monoclinic hafnium oxide, Sn-Ca pair (Sn_Hf–Ca_Hf) | HSE06 (remark: some electrons of Ca_Hf–Sn_Hf(-4) may be the host's own) | metastable (3-/4-) level relative to the valence band maximum: 4.64 eV | metastable (3-/4-) level's depth below the conduction band minimum: 1.05 eV